Computed values

At the r2SCAN+rVV10 level, a (100)-oriented surface of cesium gold nitride Cs2AuN3 (space group P4/mbm, No. 127) shows a surface energy per unit area of 0.27 J m⁻².
According to r2SCAN+D4, As2Se3 (space group P-1) has an incompressibility of 15 GPa. As measured, As2Se3 (amorphous) has a bulk modulus of 14 GPa.
According to DFT-r2SCAN, AlSi2C2N (space group Pmn21) has a heat of formation of -0.70 eV atom⁻¹.
According to DFT-r2SCAN, Cd3Sn (space group Pm-3m) has a heat of formation of 0.10 eV atom⁻¹.
At the DFT-r2SCAN level, a (210)-oriented surface of strontium neodymium osmium silicide SrNd3Os4Si12 (space group Imm2, No. 44) shows a workfunction of 4.09 eV.
According to r2SCAN+rVV10, CsTlBr4 (space group P21/c) has a shear modulus of 4 GPa and a Young modulus of 11 GPa.
At the DFT-HSE06 level, NaLiMgSiTe4 (space group P21/m) shows a mean atomic volume of 33.3 A^3/atom.
According to HSEsol, AgIn27As27I (space group R3, No. 146) has a heat of formation of -0.32 eV atom⁻¹.
At the r2SCAN+rVV10 level, the potassium bismuth oxide K6Bi2O (space group C2/c, No. 15) shows an incompressibility of 15 GPa.
At the DFT-r2SCAN level, inverse spinel Cd2SnO4 (space group Imma, No. 74) shows a self-trapped hole (STH) binding energy of 0.34 eV and a separation between the STH level and the top of the valence band of 0.86 eV.
At the G0W0@r2SCAN level, the sodium strontium phosphide NaSrP (space group F-43m, No. 216) shows a smallest direct quasiparticle gap from G0W0 on top of r2SCAN of 2.90 eV and an energy of the minimum direct gap above E_g in r²SCAN-based G₀W₀ of 0.17 eV.
At the DFT-r2SCAN level, a (213)-oriented surface of MnRhPdGa intermetallic (space group I-4m2, No. 119) shows a surface energy per unit area of 1.76 J m⁻².